First-principles data

Q: What does r2SCAN+rVV10 give for the etch step (*O)2SiF2 + FNO(g) → (*O)SiF3 + *ONO (FNO breaking the Si-O back bond) on α-quartz SiO₂(0001) with a geminal silanol density of 9.7 nm⁻² (supercell cross-section 1.44 nm²) (remark: not checked against measurements)?
A: The E_ads = E(surface + reactant) − E(surface) − E(reactant) is -0.47 eV, the energy of reaction (infinitely separated reactants to product) is 0.33 eV and the product energy relative to the separated reactants at the best site found is 0.26 eV.

Task: estimate the ωB97M-V//r2SCAN+rVV10 result for the reaction Si-H* + InMe3 → Si-InMe2* + CH4 (ligand exchange on a hydrogen-ended surface) on H-covered Si(100)-(2×1) at 1 ML (one H per dimer atom) (periodic surface cell, 1.18 nm²) (remark: not checked against measurements).
Answer: adsorption energy before reaction, E(adsorbed) − E(separated) -0.52 eV, reaction energy from separated reactants to separated products -1.17 eV, reaction energy ΔE, separated reactants → adsorbed products (before desorption) -1.38 eV and energy of desorption of the gaseous product 0.22 eV